compound, space group, functional, net magnetization [Bohr magnetons per atom], expt.
intermetallic Co2RhIr, Pmm2, RPBE, 0.97, -
intermetallic NiPt, P-6m2, vdW-DF-cx, 0.51, "NiPt (disordered, Fm-3m): saturation moment per atom = 0.25 μB (disordered, vibrating sample magnetometer)"